Calculated properties

bare Cu(111) surface, reaction [C8H20NSi]* + HfCp(NMe2)3 → NMe2* + [C8H20NSi]Hf(C5H5)(NMe2)2* (HfCp(NMe2)3 = (cyclopentadienyl)tris(dimethylamido)hafnium) at a full inhibitor layer of butyl(dimethylamino)dimethylsilane (bound by SiMe2(nBu)(NMe2) → SiC8H20N* + ½ H2; 1.3 per nm²), less one molecule per cell,, 1.48 nm² supercell / optB88-vdW//r2SCAN+rVV10 (remark: not checked against measurements; from a constrained structure, not a true saddle) / transition-state energy referenced to the reactants at infinite separation 1.44 eV / barrier height measured from the adsorbed state 2.85 eV
non-crystalline SiO<sub>2</sub> with 4.1 surface OH groups per square nanometer, reaction [C4H11O2Si]* + Mo(CO)6 → [C4H11O2Si]Mo(CO)5* + CO at a full inhibitor layer of butyltrihydroxysilane (bound by Si(nBu)(OH)3 + H* → SiC4H11O2* + H2O; 2.8 per nm²), less one molecule per cell,, 1.45 nm² periodic slab, gas held at 10 Pa / transition-state theory on r2SCAN+rVV10 (remark: not checked against measurements; one patch of a glass that a learned potential made; the slab has a lower form; with estimated vibrations) / log10(r<sub>net</sub> / s⁻¹) per site at 150 °C, competing reactions neglected -7.3 / log10(r<sub>net</sub> / s⁻¹) per site at 250 °C, competing reactions neglected -5.9 / log10(r<sub>net</sub> / s⁻¹) per site at 350 °C, competing reactions neglected -4.9
Zn/Ti co-substituted wurtzite Al<sub>0.67</sub>Sc<sub>0.33</sub>N with cation-site fractions of 4.17% Zn and 4.17% Ti, no applied stress, one quasirandom Al<sub>28</sub>Sc<sub>16</sub>Ti<sub>2</sub>Zn<sub>2</sub>N<sub>48</sub> supercell, single-domain homogeneous reversal by way of the h-BN-type structure / r2SCAN+rVV10 (remark: this method missed its lab check; probably an upper bound; real films switch at far lower fields) / intrinsic coercive field from the maximum slope of the switching path, forward 9.5 MV/cm / intrinsic coercive field from the maximum slope of the switching path, backward 8.6 MV/cm
gas-phase dissociation Ru(dmae)2 → Ru(dmae) + dmae, dmae: 2-dimethylaminoethoxo / ωB97M-V//ωB97X-D3(BJ) (remark: not checked against measurements; a ground state's spin is unsure) / bond dissociation energy D_0 5.14 eV
diamond-cubic Ge (Fd-3m), interstitial H, in its lowest form at each charge / DFT (r2SCAN) / relaxation volume of the defect with charge +1, electron chemical potential at the VBM 12.8 Å3 / trace of the relaxation volume tensor for q = +1, E<sub>F</sub> at the CBM 20.2 Å3 / dΔE_f/dε for (001) in-plane biaxial strain (positive in tension), q = +1, ε<sub>F</sub> = 0 at the VBM -74 meV/% / rate of change of the formation energy with uniaxial-stress tensile strain along [110], q = +1, Fermi energy at the valence band edge, lowest value over orientations -51 meV/% / maximum strain derivative of the defect formation energy over orientations, uniaxial tension along [110], charge state +1, Fermi level at the VBM -22 meV/%
Mg/Hf co-substituted wurtzite AlN with cation-site fractions of 8.33% Mg and 8.33% Hf, (0001) thin film under +3% biaxial strain, one quasirandom Al<sub>40</sub>Mg<sub>4</sub>Hf<sub>4</sub>N<sub>48</sub> supercell, monodomain state / DFT (PBEsol) (remark: the same calculation in r2SCAN+rVV10 missed its lab check) / piezoelectric charge constant d<sub>33</sub>,f of a clamped film, perpendicular to the film plane 15.75 pm/V
slab model of the orthorhombic Pca21 ZrO<sub>2</sub> (111) surface (free-standing, 5 cation layers), polar axis along c, 1 HCl adsorbed on each surface per 46 Å² cell / r2SCAN+rVV10 (remark: not checked against measurements; it may have no barrier to the lower form; only metastable) / cation layer 1–2 spacing (numbering from the +P face) 3.015 Å / cation layer 2–3 spacing (numbering from the +P face) 2.995 Å / cation layer 3–4 spacing (numbering from the +P face) 2.995 Å / cation layer 4–5 spacing (numbering from the +P face) 2.978 Å
entrance-channel complex of the gas-phase MoCl<sub>5</sub> + Si(OH)<sub>2</sub>(OSiH<sub>3</sub>)<sub>2</sub> → Mo(OSi(OH)(OSiH<sub>3</sub>)<sub>2</sub>)Cl<sub>4</sub> + HCl reaction, doublet; second reactant: a molecular model of a geminal silanol; surface modeled: silica / ωB97X-D3(BJ) / ΔS with respect to the free reactants at 298 K and 1 bar -198.0 J/(mol K) / net Hirshfeld charge on the first reactant moiety -0.07 e / sum of atomic spin populations over the first reactant 0.98
clean (-111)-oriented slab of monoclinic ZrO<sub>2</sub>, reaction Zr(acac)4* + 4 H* (on O) → Zr vacancy holding 4 H + Zr(acac)4(g) at a top Zr atom (originally bonded to 6 O), 1.33 nm² surface cell / RPBE//r2SCAN+rVV10 (remark: not checked against measurements; a state may be metastable; crowded by its periodic images) / etch product desorption energy -1.14 eV
gas-phase reaction TaHCl4 → TaCl3 + HCl / CCSD(T)//PBE0-D3(BJ) (remark: not checked against measurements; a ground state's spin is unsure) / ΔH_298K for the reaction 228.9 kJ/mol
tetragonal polymorph of HfO<sub>2</sub> (P42/nmc) with tin replacing 18.8% of the host cations, unstressed, disorder represented by a single Hf<sub>26</sub>Sn<sub>6</sub>O<sub>64</sub> quasirandom cell / r2SCAN+rVV10 (remark: the tetragonal cell is distorted, and is tetragonal only on average) / ρ 9.853 g/cm^3 / effective phonon frequency of the polar modes 173 cm^-1
tetragonal (P42/nmc) HfO2 with Ba on 3.12% of the cation sites and compensating vacancies on 1.56% of the O sites, stress-free, one quasi-random Hf31BaO63 cell / DFT (PBEsol) (remark: not checked against measurements; the tetragonal cell is distorted, and is tetragonal only on average) / shortest lattice parameter of the pseudocubic cell 5.088 Å / intermediate pseudocubic lattice constant 5.099 Å / longest edge of the pseudocubic cell 5.125 Å
gas-phase dissociative electron attachment e⁻ + GaMe2(nPr) → GaMe2⁻ + nPr / CCSD(T)//ωB97X-D3(BJ) (remark: not checked against measurements) / thermodynamic threshold energy at 0 K 2.08 eV
bare NiSi(010), in the setting Pnma, whose b is the shortest axis, Si atom (in Br3Si; bonded to 3 Br, and to Si of the surface) of reacted SiBr4 (split into Br3Si (on Ni and Si) and Br (on Si)), coverage 0.89 per nm² / r2SCAN+rVV10 (remark: the thin slab distorts; the surface is metastable, as it has a lower form; other products may be lower) / shortest Si–Br bond length 2.21 Å / largest bonded Si–Br distance 2.32 Å / silicon–silicon bond length to the surface 2.33 Å / vertical distance above the highest heavy atom of the adsorbate-free surface 2.4 Å
gaseous PO2Br⁺, doublet, cation of: bromodioxophosphorus / ωB97X-D3(BJ) / harmonic normal-mode frequency no. 1 of 6 counted from the lowest 110 cm^-1 / harmonic normal-mode frequency no. 2 of 6 counted from the lowest 258 cm^-1 / harmonic normal-mode frequency no. 3 of 6 counted from the lowest 329 cm^-1 / harmonic normal-mode frequency no. 4 of 6 counted from the lowest 454 cm^-1 / harmonic normal-mode frequency no. 5 of 6 counted from the lowest 897 cm^-1 / harmonic normal-mode frequency no. 6 of 6 counted from the lowest 1460 cm^-1
polar orthorhombic (Pca21) ZrO2 with Ce on 12.5% of the cation sites, with the dopants filling adjacent cation planes in turn, normal to the polar phase's a axis, stress-free, Zr28Ce4O64 cell, uniform polarization reversal with the polar and spacer layers swapping roles / DFT-LDA (remark: not checked against measurements) / energy barrier for polarization reversal 18.2 meV per formula unit / total energy change on polarization reversal with the dopant configuration frozen -0.2 meV per formula unit / spontaneous polarisation along c, taken as half the switched charge 51.7 μC/cm²
amorphous indium zinc oxide (In:Zn = 1:5) with self-trapped holes forming a peroxide defect of charge +2 / HISS (remark: a learned potential made the glass; not checked against measurements, and a related check on crystals missed) / std. dev. of the (+2/0) CTL over VBM sites 0.22 eV / standard deviation among valence-band-edge sites of the +2/0 charge-state transition level referenced to the valence band maximum 0.18 eV
Gd-substituted polar orthorhombic ZrO<sub>2</sub> with Gd on 6.25% of cation sites and 1.56% of the O sites vacant to compensate it, (001) film, 0% epitaxial strain, one Zr<sub>30</sub>Gd<sub>2</sub>O<sub>63</sub> SQS supercell / DFT (r2SCAN) (remark: not checked against measurements; 4f levels left out) / theoretical band gap (counting any defect levels) 3.99 eV
Ir(CO) adsorbed on Si-terminated IrSi(011) (axes b < a < c) / r2SCAN+rVV10//rev-vdW-DF2 (remark: the same calculation in rev-vdW-DF2 missed its lab check) / energy of formation from Ir(s), CH<sub>4</sub>(g), H<sub>2</sub>O(g) and H<sub>2</sub>(g) 1.66 eV
an O vacancy holding one H in amorphous In-Ga oxide (In:Ga = 1:1), charge -1, with H bonded to Ga at 1.67 Å, In at 2.03 Å, and 2.35 Å from the nearest O / DFT (r2SCAN) (remark: a learned potential made the glass; this method's wavenumbers just missed their lab check) / highest harmonic wavenumber of H 1491 cm^-1 / net atomic charge of H from Bader analysis -0.47 e
Si, substitutional Pt atom, total magnetic moment 1 μB for q = +1 and 0 μB for q = 0 / HISS (remark: the spin is unsure; the carrier changes its orbital on the way; such barriers missed their lab check, and real ones can be far lower) / hole capture barrier E<sub>b</sub> (classical, CCD, initial charge state q = 0) 0.15 eV / hole capture barrier from Marcus theory (initial charge state 0) 0.10 eV
non-crystalline HfO<sub>2</sub> with 6.7 surface OH groups per square nanometer, reaction O-[C5H13O2Si]* + Hf(NMe2)4 → O-Hf(NMe2)3* + [C5H13O2Si]NMe2* (Hf(NMe2)4 = tetrakis(dimethylamido)hafnium) at a full inhibitor layer of trimethoxy(propyl)silane (bound by Si(nPr)(OMe)3 + H* → SiC5H13O2* + CH4O; 2.5 per nm²), less one molecule per cell,, 1.19 nm² supercell / ωB97M-V//r2SCAN+rVV10 (remark: not checked against measurements; from a constrained structure, not a true saddle; one patch of a glass that a learned potential made; the true top may be higher) / transition-state energy referenced to the reactants at infinite separation 0.33 eV / barrier height measured from the adsorbed state 1.39 eV
bare amorphous Al2O3, RuO4 adsorbed, 1.11 nm² cell, gas at 10 Pa / transition-state theory on optB88-vdW//r2SCAN+rVV10 (remark: not checked against measurements; one patch of a glass that a learned potential made) / lg θ<sub>eq</sub> for molecular adsorption at 250 °C, with no reactions considered -0.5
C2(ads) on O-precovered Ru(0001) with an O areal density of 7.9 × 10^14 cm⁻², surface cell area 1.02 nm² / optB88-vdW//rev-vdW-DF2 (remark: the same calculation in rev-vdW-DF2 missed its lab check on clean surfaces; the layer rearranges into a higher form than its reference, and a lower one may exist) / formation energy relative to CH<sub>4</sub>(g) and H<sub>2</sub>(g) 4.31 eV / change in adsorbate binding energy from the clean surface (positive = weakened, negative = strengthened) 1.27 eV
InP(110)-supported Al_2 cluster (bare support), putative global minimum, unreacted with the surface / HSE06+D3(BJ)//r2SCAN+rVV10 (remark: the same calculation in r2SCAN+rVV10 missed its lab check; may include a change of the surface itself; the flat form isn't level) / E<sub>b</sub> = [n E<sub>adatom</sub>/slab − E<sub>cluster</sub>/slab − (n − 1) E<sub>slab</sub>]/n 0.17 eV / adatom detachment energy (one atom, final state an isolated adatom) 0.33 eV
SiC (P6<sub>3</sub>mc), 1/3[1-100](0001) slip, 6H, glide set, n-type, free-electron concentration 10×10²⁰ cm⁻³ / LDA on r2SCAN geometries (remark: not checked against measurements) / unstable stacking-fault energy, relaxed only along the normal 3017 mJ/m² / generalised stacking fault energy at complete slip, with relaxation restricted to the normal direction -22.2 mJ/m²
bare Cu<sub>2</sub>O(111) surface, ordered monolayer of the thiol C12H23F3S (R-SH → RS* + H*, R = 12,12,12-trifluorododecyl, H* on a surface anion), grafting density 3.23 molecules/nm², 1 per simulation cell / r2SCAN+rVV10 on rev-vdW-DF2 geometries (remark: this kind of calculation missed its lab check; such changes were mostly too negative; a non-stoichiometric surface may be more stable; includes a rearrangement of the surface) / work function shift ΔΦ on coating (vacuum-level step, excluding band bending) -0.50 eV
InGaZnO<sub>4</sub> (P2/m), Li on the Zn site neighboring an interstitial H atom, cation-ordered structure, lowest-energy configuration for each charge state / DD-r2SCAN (remark: the supercell may bias an open shell's anisotropy; not checked against measurements) / algebraically smallest eigenvalue of P<sub>ij</sub>, the elastic dipole tensor, in the +1 charge state with E<sub>F</sub> at the valence-band edge (positive if the crystal expands) -0.4 eV / middle eigenvalue of the elastic dipole tensor, charge state +1, E<sub>F</sub> at the valence band maximum (positive for lattice expansion) 1.8 eV / P<sub>1</sub> in the +1 charge state for E<sub>F</sub> = E<sub>v</sub> (elastic dipole principal values ordered P<sub>1</sub> ≥ P<sub>2</sub> ≥ P<sub>3</sub>, positive for dilatation of the crystal) 7.6 eV
the gas-phase reaction N2H4 → NH2NH + H / r2SCAN-D4//PBE0-D3(BJ) (remark: not checked against measurements) / ΔH_298K of reaction 318.8 kJ/mol
pristine Ir(111), surface Ir atom (bonded to 9 Ir, and to C of the adsorbate; 0.2 Å above the adsorbate-free surface's top heavy atom; one of 2 alike) beside intact adsorbed aniline, coverage 0.98 × 10¹⁴ cm⁻² / PBEsol ΔSCF on r2SCAN+rVV10 geometries (remark: its lab check passed, but had no case like this) / Ir 4f7/2 BE (vs. E<sub>F</sub>, one-point calibration to experiment) 60.42 eV / ΔE<sub>B</sub>(Ir 4f7/2) relative to the substrate line -0.39 eV
aqueous conversion of [Cr(OH)(H2O)4]⁺ (square pyramidal, quintet) to [Cr(OH)(H2O)3]⁺ (square planar, quintet), liquid water as the balancing species / LC-ωPBE-D3(BJ)/SMD//B3LYP-D4 with no outer waters (remark: not checked against measurements) / standard Gibbs energy difference (products − reactants) at 25 °C 1.9 kJ/mol
amorphous oxide with a metal composition of In:Ga:Zn = 3:1:2, O atom (bonded to 2 In and 1 Ga; 2.35 Å from the defect) at interstitial H (charge -1; as a hydroxyl; nearest metals In at 2.6 Å, In at 2.6 Å, Ga at 2.7 Å, Zn at 2.8 Å and In at 3.1 Å) / HSE06 on r2SCAN geometries (remark: such values missed their lab check; a learned potential made the glass; it may ionize in a larger cell; metals trap two of the electrons, and in HSE06 such forms are almost never as stable as charge +1) / ¹⁷O quadrupolar coupling constant C_Q 5.07 MHz